Crystal & Symmetry & System & Theory & Remark & Result \\
\hline
wurtzite BeO & P63mc & B on Be's site, net spin 1 μB at charge 0 and 0 μB at charge -1 & DD-r2SCAN & one charge is never the lowest (negative U); such values missed their lab check & lattice relaxation energy in charge state 0, starting from the relaxed structure of charge state -1 2.69 eV; S$_{HR}$ in charge state 0, from the geometry of charge state -1 29; effective phonon energy ħΩ in charge state 0, along the 0/-1 configuration coordinate 87 meV; lattice relaxation energy in charge state -1, starting from the relaxed structure of charge state 0 2.63 eV; S$_{HR}$ in charge state -1, from the geometry of charge state 0 25; effective phonon energy ħΩ in charge state -1, along the 0/-1 configuration coordinate 100 meV \\
a-In–Ga–Zn–O with cation ratio In:Ga:Zn = 2:1:2 & - & O atom (bonded to 1 In and 3 Zn; 3.65 Å from the defect) at interstitial H (charge +1; as a hydroxyl; nearest metals Zn at 2.5 Å, Ga at 2.5 Å, Zn at 2.5 Å, In at 2.7 Å and In at 2.7 Å) & HSE06 on r2SCAN geometries & such values missed their lab check; a learned potential made the glass; includes a lasting rearrangement of the glass & C_Q(¹⁷O) -2.12 MHz \\
hexagonal GaN & - & Ca$_\text{Ga}$, charge +1, spin 1, about Cs symmetry, nucleus: Ga with 4 N at 1.94 to 1.95 Å, 4.68 Å from the atom with the most spin, mean of 2 alike & DD-PBE0 on HSE06 geometries & the isotropic part lacks core polarization & Fermi contact term for ⁶⁹Ga -7.28 MHz; axial hyperfine coupling constant b of ⁶⁹Ga (with A∥ = a + 2b) 1.62 MHz \\
4H-SiC/SiO$_{2}$ heterostructure formed on the polar faces & - & C atom (bonded to 1 H at 1.09 Å and 3 Si at 1.85 to 1.86 Å; bonded to the added H; 3.9 Å into the 4H-SiC from the interface at the Si face (0001) of 4H-SiC) at a Si vacancy with added 2 H (charge -1; spin moment 1 μB; 3.4 Å into the 4H-SiC from the interface at the Si face (0001) of 4H-SiC) in a stack & hybrid DFT (HSE06) & one small model of the interface & IAO-derived net atomic charge q(C) in the ground state -1.00 e \\
insertion reaction HfI$_{4}$ + SiHCl → Hf(SiHClI)I$_{3}$ in the gas phase & - & - & CCSD(T)//ωB97X-D3(BJ) & the same calculation in ωB97M-V missed its lab check on transition metals' reaction enthalpies; the bond is only partly broken in the product & ΔH$_{r}$(T = 298 K) -105.0 kJ/mol \\
clean InN(0001) 2x2, In adatom model & - & reaction HCl(g) → Cl* + H* (dissociative adsorption; Cl goes to the In adatom and H to the In rest atom) at an adatom and the nearest rest atom (bare In and bare In), 1.30 nm² cell & RPBE//r2SCAN+rVV10 & r2SCAN+rVV10 missed its lab check on barriers; a barrierless path may exist; its electronic state is in doubt; the path was followed in a higher electronic state & energy of the transition state above the separated reactants 0.17 eV; backward reaction barrier 1.54 eV \\
hydroxylated monoclinic HfO2(-111), with 2.3 terminal OH and 2.3 bridging OH per nm² & - & reaction O-H* + O-SiH(NMe2)2* → (O)2SiH(NMe2)* + HNMe2 (later ligand exchange; following O-H* + SiH(NMe2)3 → O-SiH(NMe2)2* + HNMe2; the grafted Si is bonded to one O of the surface), 1.31 nm² cell & HSE06-D3(BJ)//r2SCAN+rVV10 & not checked against measurements & reaction energy to the infinitely separated products, at the most favorable site found 0.11 eV \\
a-In–Ga–Zn–O with cation ratio In:Ga:Zn = 3:1:2 & - & O atom (bonded to 1 Ga and 2 Zn; 3.64 Å from the defect) at interstitial H (charge -1; as a hydroxyl; nearest metals Ga at 2.6 Å, In at 2.7 Å, In at 2.7 Å, Zn at 2.8 Å and Zn at 2.8 Å) & HSE06 on r2SCAN geometries & such values missed their lab check; a learned potential made the glass; metals trap two of the electrons, and in HSE06 such forms are almost never as stable as charge +1; includes a lasting rearrangement of the glass & C_Q(¹⁷O) 5.01 MHz \\